Simulation summary

diamond cubic silicon, Ta interstitial, net spin moment: 2 μB for charge +1, 1 μB for charge 0 / DD-r²SCAN (remark: the spin is unsure; such values missed their lab check) / FWHM at 0 K of the luminescence from electron capture by a centre of charge +1 0.10 eV / spectral width of the emission at T = 0 K (h⁺ capture, initial q = 0) 0.10 eV
ordered Hf0.5Zr0.5O2 (space group Pc, No. 7), Pt-on-Hf substitution, total spin moment of 0 μB in the -2 charge state and 1 μB in the -3 charge state, with a metastable structure in the -3 charge state / DD-r²SCAN (remark: one charge is never the lowest (negative U); the host also self-traps holes; such values missed their lab check) / spectral width of the emission at T = 0 K (h⁺ capture, initial q = -3) 0.63 eV
alpha-alumina (space group R-3c, No. 167), P-on-O substitution, total spin moment of 0 μB in the +3 charge state and 1 μB in the +2 charge state, with a metastable structure in the +3 charge state / HISS (remark: it has rearranged away from the named sites; one charge is never the lowest (negative U); such values missed their lab check) / FWHM at 0 K of the luminescence from electron capture by a centre of charge +3 0.78 eV / spectral width of the emission at T = 0 K (h⁺ capture, initial q = +2) 0.68 eV
monoclinic HfO2 (space group P21/c), Tc on Hf's site, net spin 0 μB at charge -3 and 1 μB at charge -4, in a metastable form at charge -3 / HSE06 (remark: one charge is never the lowest (negative U); a lower electronic state was found; the host also self-traps holes; such values missed their lab check) / spectral width of the emission at T = 0 K (h⁺ capture, initial q = -4) 0.47 eV
monoclinic zirconia (space group P21/c, No. 14), W-on-Zr substitution, net spin moment: 2 μB for charge 0, 3 μB for charge -1 / r²SCAN (remark: the host also self-traps holes; such values missed their lab check) / spectral width of the emission at T = 0 K (h⁺ capture, initial q = -1) 0.48 eV
α-quartz silica, Os-on-Si substitution, total spin moment of 3 μB in the -1 charge state and 2 μB in the -2 charge state, with a metastable structure in the -2 charge state / HISS (remark: such values missed their lab check) / spectral width of the emission at T = 0 K (h⁺ capture, initial q = -2) 0.62 eV
2H-aluminum nitride, vacancy-Y pair (V_{Al}–Y_{Al}), total spin moment of 1 μB in the -2 charge state and 0 μB in the -3 charge state, with a metastable structure in the -3 charge state / r²SCAN (remark: such values missed their lab check) / FWHM at 0 K of the luminescence from electron capture by a centre of charge -2 0.48 eV / spectral width of the emission at T = 0 K (h⁺ capture, initial q = -3) 0.40 eV
wurtzite gallium nitride (space group P63mc, No. 186), vacancy-Sn pair (V_{Ga}–Sn_{Ga}), net spin moment: 1 μB for charge -1, 0 μB for charge -2 / r²SCAN (remark: such values missed their lab check) / spectral width of the emission at T = 0 K (h⁺ capture, initial q = -2) 0.31 eV
4H-silicon carbide, Tc-on-Si substitution, Si_h site, net magnetic moment 1 μB when the charge is 0 and 0 μB when it is -1 / r²SCAN (remark: such values missed their lab check) / spectral width of the emission at T = 0 K (h⁺ capture, initial q = -1) 0.31 eV
β-silicon nitride (space group P63/m, No. 176), Ge-on-N substitution, N site with 3 Si ligands, mean bond length 1.73 Å, net spin moment 1 μB when the charge is 0 and 0 μB when it is -1, metastable geometry at charge -1 / r²SCAN (remark: one charge is never the lowest (negative U); such values missed their lab check) / spectral width of the emission at T = 0 K (h⁺ capture, initial q = -1) 0.58 eV
beta-Ga2O3 (space group C2/m), interstitial N, net spin 1 μB at charge 0 and 0 μB at charge -1, in a metastable form at charge -1 / r²SCAN (remark: a lower electronic state was found; the host also self-traps holes; such values missed their lab check) / spectral width of the emission at T = 0 K (h⁺ capture, initial q = -1) 0.53 eV
zinc-blende indium phosphide (space group F-43m, No. 216), Fe-on-In substitution, net spin moment: 5 μB for charge 0, 4 μB for charge -1 / r²SCAN (remark: this level is far from its measurements; such values missed their lab check) / FWHM at 0 K of the luminescence from electron capture by a centre of charge 0 0.11 eV / spectral width of the emission at T = 0 K (h⁺ capture, initial q = -1) 0.11 eV
zinc-blende Si0.5Ge0.5, Ge monovacancy, ordered compound, not a random alloy, M_tot(q = 0) = 0 μB, M_tot(q = -1) = 1 μB / DD-r²SCAN (remark: the same atoms are lower as another defect; the spin is unsure; such values missed their lab check) / FWHM at 0 K of the luminescence from electron capture by a centre of charge 0 0.11 eV / spectral width of the emission at T = 0 K (h⁺ capture, initial q = -1) 0.07 eV
carbon (space group Fd-3m, No. 227), Hf substitutional, net spin moment: 1 μB for charge +1, 0 μB for charge 0 / r²SCAN (remark: such values missed their lab check) / FWHM at 0 K of the luminescence from electron capture by a centre of charge +1 0.23 eV
diamond-cubic germanium (space group Fd-3m, No. 227), H-vacancy pair (H_{i}–V_{Ge}), net spin moment: 0 μB for charge -1, 1 μB for charge -2 / HISS (remark: the spin is unsure; such values missed their lab check) / FWHM at 0 K of the luminescence from electron capture by a centre of charge -1 0.09 eV / spectral width of the emission at T = 0 K (h⁺ capture, initial q = -2) 0.05 eV
ZB gallium arsenide, Cr-on-Ga substitution, net spin moment: 2 μB for charge +1, 3 μB for charge 0 / DD-r²SCAN (remark: may be a broken-symmetry spin state; such values missed their lab check) / FWHM at 0 K of the luminescence from electron capture by a centre of charge +1 0.11 eV